Simulation summary

Compound, Space group, System, Functional, Remark, Result, expt.
reidite (ZrSiO4), I41/a, "(001) surface, 5.3 Å film", GGA-PBE, -, γ_surf 0.82 J m⁻², -
GeSb₂Te₄, -, isolated sheet, GGA-PBEsol, doubtful, ionisation energy 4.52 eV, -
CuZn2InSe4, I-42m, "neutral Zn vacancy, 32-atom cell", r²SCAN, -, mean radial shift ⟨Δr⟩ of the defect's first neighbours (negative if inward) -0.106 angstrom; displacement d_max of the most displaced host atom 0.118 angstrom, -
ordered Al₀.₅InGa₀.₅O₃, "R3, rhombohedral", -, HSE06@PBE, -, computed bandgap energy 3.76 eV, -
ordered CdSe₀.₂Te₀.₈, "R3m, rhombohedral", "Sb atom occupying a Te lattice site (Sb_Te) (site 1 of 4), 25% Sb-doped", GGA-PBEsol, -, computed HOMO-LUMO gap 0.000 eV, -
PtPd, -, "(100) film, about 9 Å thick ({111} on the underlying cubic axes), with Au for the outermost Pd", GGA-PBE, -, density of states N(E) averaged over approximately EF ± 0.2 eV 1.562 states/eV per atom, -
ordered In₀.₂₅Sc₀.₂₅Al₀.₅N, "Pm, monoclinic", -, PET-OMAD-S+D3(BJ) (machine-learned potential), -, mean atomic volume 12.3 Å³ per atom, -
(11-20)-oriented ordered Ta₀.₅Nb₀.₅C surface, "P-6m2, hexagonal", t_film = 9.2 Å, MACE-MPA-0 (machine-learned potential), -, γ_surf 2.21 J m⁻², -
Ti₈C₅, "R-3m, rhombohedral", "neutral vacancy on the Ti sublattice (V_Ti) (3-fold site), supercell size: 26 atoms", GGA-PBEsol, -, density of states N(E) averaged over approximately EF ± 0.4 eV 0.601 states/eV per atom, -
(100)-oriented Li₂CaSiO₄ surface, "I-42m, tetragonal", t_film = 7.5 Å, BLYP+D3(BJ), -, electron affinity 2.92 eV, -
(101)-oriented Ta₂Si surface, "I4/mcm, tetragonal", t_film = 3.9 Å, GGA-PBE, -, density of states N(E) averaged over approximately EF ± 0.2 eV 0.873 states/eV per atom, -
(110)-oriented ordered Cs₀.₂₅K₀.₇₅ surface, "P4/mmm, tetragonal", t_film = 11.3 Å, GGA-PBEsol, doubtful, density of states N(E) averaged over approximately EF ± 0.2 eV 0.835 states/eV per atom, -
Ag₂S, "Cmcm, orthorhombic", "neutral S on the Ag site (S_Ag) (3-fold site), -1% biaxial (001) strain, 24-atom supercell, S-rich conditions", PBE+D3(BJ), doubtful: it includes the strain energy of another functional's geometry, defect formation energy 0.97 eV, -
W, -, "(110)-oriented film, roughly 11 Å in thickness, outermost W sites occupied by Ta", LDA, -, density of states N(E) averaged over approximately EF ± 0.2 eV 0.597 states/eV per atom, -
ordered Sn₀.₂₅Ge₀.₇₅, "R3m, rhombohedral", "neutral Sn on the Ge site (Sn_Ge) (next to 3 Ge and 1 Sn), 28-atom supercell, Sn-rich conditions", GGA-PBEsol, -, defect formation energy 0.00 eV, -
ordered Al₀.₅Ga₁.₅O₃, "Cm, monoclinic", -, GGA-PBEsol, -, D_calc 5.389 g/cc; mean distance to the closest neighbouring atom 1.857 angstrom; cell length a 12.15 angstrom; cell length b 3.006 angstrom; unit-cell edge length c 5.774 angstrom; cell angle beta (conventional cell) 104.0 °, -
GaAlNAs, "P3m1, trigonal", "neutral vacancy on the Ga sublattice (V_Ga) (4-fold site), supercell size: 32 atoms", RPBE, -, density of states N(E) averaged over approximately EF ± 0.4 eV 0.135 states/eV per atom, -
FeCo₄, "C2/m, monoclinic", -, EAM (force field), without LO-TO splitting, ω_max(Γ) 292 cm-1, -
MgZnO2, P4/mmm, -, revPBE, -, mean atomic volume 10.2 Å³ per atom, -
(001)-oriented AgP₂ surface, "P2₁/c, monoclinic", t_film = 7.2 Å, GGA-PBE, -, ionisation energy 5.00 eV, -
brookite TiO2, Pbca, "(010) surface, 13.8 Å film", PET-OMAD-S (machine-learned potential), -, γ_surf 1.01 J m⁻², "TiO2 (brookite, Pbca): mean surface energy 1 J/m² (calorimetry)"
CoNi2Al3, P-3m1, "neutral Ni vacancy, 36-atom cell, from the pure elements", GGA-PBE, doubtful: it includes the strain energy of another functional's geometry, defect formation energy 0.90 eV, -
TaNbN, "P4/nmm, tetragonal", -, GGA-PBEsol, -, density of states N(E) averaged over approximately EF ± 0.2 eV 0.545 states/eV per atom; modulus of rigidity (Hill average) 121.9 GPa; isotropic Young's modulus in the Voigt–Reuss–Hill (VRH) scheme 318.9 GPa; elastic constant C11 467.3 GPa; elastic constant C12 185.3 GPa; elastic constant C13 189.0 GPa, -
rock-salt LiCl, Fm-3m, "(110) surface, 14.3 Å film", optB88-vdW, -, ionisation energy 6.66 eV, -
(100)-oriented ordered Ge₀.₅Si₀.₅O₂ surface, "Cmmm, orthorhombic", t_film = 9.1 Å, LDA, -, computed bandgap energy 2.36 eV, -
(10-10)-oriented MgCd₂Zn₃O₆ surface, "P31m, trigonal", t_film = 15.3 Å, MACE-MPA-0 (machine-learned potential), -, γ_surf 0.69 J m⁻², -
ordered CaBe₂As₁.₅P₀.₅, "P1, triclinic", "neutral vacancy on the P sublattice (V_P), 50-atom supercell, referenced to the pure elements", PET-MAD-S 1.6 (machine-learned potential), -, defect formation energy 3.97 eV, -
orthorhombic MgSiN₂, -, "neutral vacancy on the N sublattice (V_N) (site 1 of 2), 32-atom supercell, referenced to the pure elements", GGA-PBEsol, -, defect formation energy 5.45 eV, -
(010)-oriented LiAuAsCl surface, "Pmmn, orthorhombic", t_film = 11.9 Å, r2SCAN+SOC, -, density of states N(E) averaged over approximately EF ± 0.2 eV 0.199 states/eV per atom, -
(001)-oriented rock salt TaC surface, "Fm-3m, cubic", t_film = 13.4 Å, LDA, -, γ_surf 2.02 J m⁻², TaC (phase not stated): mean surface energy 1.29 J/m² (1373 K)
(10-10)-oriented ordered CsCl₀.₅Br₀.₅ surface, "R-3m, rhombohedral", t_film = 7.4 Å, GGA-PBE, -, electron affinity 1.42 eV, -
alpha-Si₃N₄, -, "neutral vacancy on the N sublattice (V_N) (site 4 of 4), supercell size: 28 atoms", AM05, -, net magnetic moment of the simulation cell (spin only) 1 μ_B; largest on-site spin moment 0.107 μ_B, -